DFT-r2SCAN run on (10-12)-oriented Pr3Al4Si6 surface (P-3m1, No. 164) finished: work function = 3.7 eV
r²SCAN+rVV10 run on (010)-oriented Ag2SiTe3 surface (Imm2, No. 44) finished: work function = 4.8 eV